First-principles data

With HSE06, we obtain for Ir2ZnGa in P4/mmm, No. 123 a heat of formation of -0.49 eV per atom.

With r²SCAN, we obtain for YV2Ga2 in I4/mmm (at 10 GPa) a V/N of 16.2 Å³ per atom.

Calculations on MgYZn2Ga in I-4m2, No. 119 with HSEsol yield a density of states within about 0.2 eV of the Fermi energy of 0.385 states/eV per atom.

With WC, we obtain for W5Al in P4/mmm a density of states within about 0.2 eV of the Fermi energy of 1.002 states/eV per atom.